| Compound | Space group | System | Theory | Remark | Result | measured |
|---|---|---|---|---|---|---|
| orthorhombic SrIrGa3Al | No. 51 | - | r²SCAN | - | absolute value of eQV_zz/h at the iridium nucleus 82.5 MHz; highest nuclear quadrupole resonance frequency of iridium 41.7 MHz | - |
| tetragonal AgIn2PSe2 | No. 119 | - | GW (G₀W₀@r2SCAN) | - | calculated direct gap Eg^dir 0.94 eV; calculated band gap with SOC 0.90 eV; calculated Eg^dir (with SOC) 0.90 eV | - |
| VMn2Si6 | C222 | - | r2SCAN+SOC | - | magnetic anisotropy constant K 0.082 MJ/m³; magnetocrystalline anisotropy energy 0.027 meV per magnetic atom | - |
| tetragonal Ti2ZnIn | No. 123 | - | r²SCAN | - | Néel transition temperature 277 K; asymptotic Curie temperature 274 K | - |
| tetragonal Sc2RhGe2 | No. 127 | - | r²SCAN | - | elastic anisotropy index Aᵁ 3.6 | - |
| orthorhombic La2Ir | No. 62 | - | r²SCAN | - | principal EFG component Vzz at the Ir site 7.68 ×10²¹ V/m²; EFG asymmetry (Ir) 0.58; absolute value of eQV_zz/h at the iridium nucleus 151 MHz; highest nuclear quadrupole resonance frequency of iridium 79.9 MHz | - |
| monoclinic ZrCoZn11 | No. 12 | - | r2SCAN+SOC | - | orbital moment μL of Zr for spins parallel to [1 0 −0.41] 0.005 μ_B; orbital moment μL of Co for spins parallel to [1 0 −0.41] 0.093 μ_B; μ_orb of Zr (spins ∥ b) 0.006 μ_B | - |
| rhombohedral LaAlO3 | No. 167 | Si incorporated on the Al sublattice complexed with F incorporated on the O sublattice | HSE | - | binding energy Eb (Fermi energy at the valence band edge, energy cost of separating the pair) -0.25 eV; binding energy Eb (Fermi energy at mid-gap, energy cost of separating the pair) -0.25 eV; binding energy Eb (Fermi energy at the conduction band edge, energy cost of separating the pair) -0.25 eV | - |
| tetragonal Ti2CrIr2AgAl2 | No. 115 | - | r2SCAN+SOC | - | magnetic anisotropy constant K 0.54 MJ/m³; magnetocrystalline anisotropy energy 0.39 meV per magnetic atom | - |
| TiRhAu2 | P4/nmm | - | r²SCAN | - | principal EFG component Vzz at the Rh site -0.32 ×10²¹ V/m² | - |
| Fd-3m Si(110) deposited on P3_221 SiO2(10-10) | - | - | r2SCAN+rVV10 with HSE06 band edges | - | valence band lineup (Si measured from SiO2) 4.18 eV; conduction band lineup (Si measured from SiO2) -2.57 eV | the interface of SiO2 with Si: conduction band offset = 3.15 eV (SiO2's edge is the higher, approximate, intrinsic barrier height); the interface of SiO2 with Si (amorphous): valence band offset = 4.9 eV (Si's edge is the higher, film, hole barrier from silicon into the oxide) |
| trigonal PuAm2O6 | No. 164 | - | r2SCAN+U | - | lowest plasmon energy 15.36 eV; width of the energy range where the principal components of Re ε differ in sign 0.00 eV | - |
| hcp Dy | P63/mmc | - | r2SCAN+D4 | 4f moments left out | site-resolved spin magnetic moment of Dy 0.34 μ_B | ordered moment = 9.5 μB (for Dy, same in ferromagnetic and helical states, neutron diffraction) |
| trigonal Ba3BiHf2O9 | No. 164 | - | r²SCAN | - | shortest Hf–O bond length 2.07 angstrom; shortest Bi–O bond length 2.21 angstrom; shortest Ba–O bond length 2.99 angstrom | - |
| Al3Sc(111)/rock salt-type KBr(001) interface | - | - | r2SCAN+rVV10 | - | metal–substrate distance 3.08 angstrom | - |
| monoclinic AsSeI | No. 14 | - | HSE06+SOC | - | σ/τ at zero doping and T = 900 K 4.4e-05 ×10¹⁸ per Ω m s | - |
| hexagonal SrHfSi3O9 | No. 188 | Gd incorporated on the Sr sublattice, optimal growth conditions for forming the defect | r2SCAN with HSE06 band edges | - | defect formation energy with EF halfway between the VBM and CBM 0.29 eV | - |
| monoclinic Rb3ThPu2Se6 | No. 12 | - | HSE | - | calculated band gap 0.44 eV | - |
| tetragonal Zr2FeZn | No. 123 | - | r2SCAN+SOC | - | magnetic anisotropy constant K 0.10 MJ/m³; magnetocrystalline anisotropy energy 0.045 meV per magnetic atom | - |
| triclinic V3TeBr4Cl3 | No. 1 | - | r2SCAN+U+rVV10 shifted to the HSE06 gap | - | calculated E_onset − Eg 0.05 eV; direct absorption onset at α = 10 μm⁻¹ 2.54 eV; direct-transition absorption coefficient α(589 nm) 6.7 per μm; theoretical maximum power conversion efficiency of a 0.5 μm thick solar cell from direct absorption 22.4 % | - |
| wadsleyite (Mg2SiO4) | No. 74 | F incorporated on the O sublattice, site 4e, (x, y, z) = (0, 0.25, 0.78), μ limit with the lowest defect E_form | r2SCAN with HSE06 band edges | - | defect formation energy with EF halfway between the VBM and CBM -0.07 eV | - |
| RhAu2In2Bi2 | C2/m | 197Au Mössbauer spectrum | r²SCAN | - | Mössbauer quadrupole splitting of gold -2.42 mm/s; principal EFG component Vzz at the Au site -22.2 ×10²¹ V/m²; EFG asymmetry (Au) 0.43 | - |
| K4OsO4 | I4/m | - | r²SCAN | - | principal EFG component Vzz at the Os site 30.6 ×10²¹ V/m²; EFG asymmetry (Os) 0.00 | - |
| monoclinic FeAl2Si2 | No. 12 | - | r²SCAN | - | calculated band gap 0.00 eV | - |